SnSi2Ge3 (space group Cm), Cm order by PBE => formation energy 0.1 eV per atom
PtPdNiSi₆ (space group Imm2) by r2SCAN+rVV10 (remark: doubtful: it includes the strain energy of another functional's geometry) => formation energy -0.3 eV per atom
Sc2MgCdIn2O8 (space group Pm) by MACE-MPA-0 (machine-learned potential) => formation energy -2.4 eV per atom
In₃GaAlSb₅ (space group R3m) by r2SCAN => formation energy -0.2 eV per atom
magnesium thioaluminate (space group Fd3̄m) by WC => formation energy -1.3 eV per atom
Al₂Cu (space group P4/mmm) by PBE => formation energy 0.0 eV per atom; vs experiment: Al2Cu (θ, I4/mcm): formation enthalpy = -40.2 kJ/mol
NbAg₃ (space group Pm3̄m) by PBE => formation energy 0.6 eV per atom
aluminum nitride (space group P6₃/mmc), starting from the NiAs-type structure by AM05 => formation energy -1.3 eV per atom; vs experiment: AlN (hexagonal, P63mc): formation enthalpy = -318.2 kJ/mol, or -1.649 eV/atom
CoAg₂Al (space group R3̄m) by r2SCAN+rVV10 (remark: doubtful: it includes the strain energy of another functional's geometry) => formation energy 0.2 eV per atom
In₄P₂BiSb (space group R3m) by PBEsol => formation energy 0.0 eV per atom
Nb₄AsP₃ (space group C2) by r2SCAN (remark: doubtful: it includes the strain energy of another functional's geometry) => formation energy -1.0 eV per atom
TaNbP2 (space group Imm2) by rSCAN (remark: doubtful: it includes the strain energy of another functional's geometry) => formation energy -1.1 eV per atom
AgH₂AlCO₅ (space group Imma) by PBEsol+D3(BJ) (remark: doubtful: it includes the strain energy of another functional's geometry) => formation energy -1.5 eV per atom
HfSnSi2O8 (space group Immm) by PBE (remark: doubtful: it includes the strain energy of another functional's geometry) => formation energy -2.4 eV per atom
CaAu₂Si₂ (space group I4/mmm) by PET-OMAD-S (machine-learned potential) => formation energy -0.5 eV per atom
Ge₂Bi₂Se₂Te₃ (space group Cm) by PET-MAD-S 1.6 (machine-learned potential) => formation energy -0.2 eV per atom
Ge₃C (space group P4̄m2) by r2SCAN => formation energy 0.5 eV per atom
Ni₂Au₂CdGe (space group P6̄m2) by PBE => formation energy 0.0 eV per atom
B2NSb (space group Cmm2) by r2SCAN+D3(BJ) => formation energy 0.6 eV per atom
TiNbMo4 (space group P2/m) by PBEsol (remark: doubtful: it includes the strain energy of another functional's geometry) => formation energy -0.1 eV per atom
LaLuNb₂O₈ (space group C2) by PBE => formation energy -3.2 eV per atom
LiPd7 (space group Fm-3m) by PBE => formation energy -0.2 eV per atom
CaCuO₂ (space group P4/mmm) by PBE+D4 => formation energy -1.8 eV per atom
ScCu₂GaO₄ (space group P312) by LDA (remark: doubtful: it includes the strain energy of another functional's geometry) => formation energy -2.1 eV per atom
Sr2AgTlO4 (space group P4/mmm) by MACE-MPA-0 (machine-learned potential) => formation energy -1.6 eV per atom
In₅AlAs₄N₂ (space group Pmm2) by PBEsol => formation energy -0.1 eV per atom
GeHf₂O₆ (space group C2) by PBE => formation energy -2.8 eV per atom
YNbSe4 (space group P-6m2) by TPSS (remark: doubtful: it includes the strain energy of another functional's geometry) => formation energy -0.9 eV per atom
Pt2Si3 (space group P63/mmc) by PBE => formation energy -0.5 eV per atom
Sc2AsN (space group Cm) by revTPSS (remark: doubtful: it includes the strain energy of another functional's geometry) => formation energy -1.3 eV per atom
ε-niobium nitride (space group P6₃/mmc) by PBEsol => formation energy -1.2 eV per atom; vs experiment: NbN (phase not stated): formation enthalpy = -237.7 kJ/mol (298 K)
Zr₂SiO₃ (space group P6̄m2) by PBEsol => formation energy -2.0 eV per atom